Simulation summary

| Crystal | Symmetry | System | Method | Result |
|---|---|---|---|---|
| orthorhombic LiSi₂N₃ | Cmc2₁ | In_Si, 1 in every 12 substituted | PET-OMat-S (machine-learned potential) | energy of substitution 5.21 eV |
| monoclinic Cu₂Co₃ | C2/m | - | DFT (PBEsol) | density of electronic states g(E) within roughly 0.2 eV on either side of the Fermi level 1.048 states/eV per atom; DOS spin polarization near EF -68.72 %; maximum spin magnetic moment on a single atom 1.570 μ_B |
| orthorhombic NbTaP₂ | Pmm2 | - | DFT (PBEsol) | incompressibility 211 GPa |
| trigonal zinc silicon diphosphide | P3m1 | (112̄0) slab, 3.7 Å thick layer | PBE+D3(BJ) | VBM depth below vacuum 5.81 eV |